{"formula": "TiSi", "sg": "#62", "case": "Al in solid solution, rich limits from the elemental reference phases or the onset of spontaneous vacancy formation, neglecting secondary compound phases", "xc": "optB86b-vdW on r2SCAN geometries", "remark": "the same calculation in r2SCAN missed its lab check", "equilibrium activation energy Q for diffusion via Si vacancies in the Ti-rich limit, measured from its lowest-energy site [eV]": 4.08, "equilibrium activation energy for diffusion by the Si vacancy mechanism, relative to its most stable site (Si-rich limit) [eV]": 5.63}